Simulation summary

* tetragonal Sr$_4$Ti$_3$IrO$_{12}$ (P4/m): r²SCAN+U and HSE06 highest polar longitudinal optical phonon frequency 791 cm^-1
* monoclinic Sr$_2$PdTeO$_6$ (C2/m): r2SCAN meta-GGA low-frequency dielectric constant 11.6